Simulation summary

crystal  space group  method  result
CsSrVS4  No. 11  r2SCAN+rVV10 shifted to the HSE06 gap  refractive index at long wavelengths 2.28; electronic permittivity 5.21; refractive index at 589 nm 2.51; birefringence at long wavelengths 0.093; birefringence at 589 nm 0.145; onset of direct absorption at 1 per μm 2.68 eV
LiYbS2  R-3m  DFT-r2SCAN  unscreened plasma energy of free electrons 0.92 eV; lowest plasmon 19.00 eV; sunlight absorbed by an opaque piece 81 %; daylight through a 10 nm film 86 %; mean interband ε2 from 800 to 2500 nm 5.5
La5Pt5Au2  C2/m  DFT-r2SCAN  interband ε2 (3 eV) 13; interband ε2 (5 eV) 8.1
SbI3Br2Cl6  P-1  r2SCAN+rVV10  computed least direct gap with spin-orbit coupling 1.29 eV
CsCe2S4  No. 62  r2SCAN+rVV10  mean Bader charge (Cs) 0.79 e; mean Bader charge (Ce) 1.97 e; mean Bader charge (S) -1.18 e
C12H7Cl2NO6  No. 7  r2SCAN+rVV10  energy of formation -0.42 eV per atom
Ba6Sc2Ga4O15  P2/c  DFT-r2SCAN  energy above hull 3 meV/atom; cohesive energy 5.63 eV/atom; density 5.71 g/cm³
KPdAsS4  No. 140  r2SCAN + spin-orbit coupling  valence spin splitting 0.00 meV; valence spin splitting coefficient α 0.00 eV Å; conduction spin splitting 0.00 meV; conduction spin splitting coefficient α 0.00 eV Å